DFT results

1. LaNiBi in No. 216, +2.4% shear, axes [001] and [110]: DFT (PBEsol) (remark: without LO-TO splitting) top zone-centre optical mode 144 cm^-1
2. FrPtF₆ in No. 166, ε_biax = -1% in the (0001) plane: HSE06 hybrid DFT (remark: doubtful: the cell isn't fully relaxed; without LO-TO splitting) top zone-centre optical mode 646 cm^-1